DFT results

- Sc₂SiI₂ in R3̄m, rhombohedral: r²SCAN net magnetic moment 0.0 μB/atom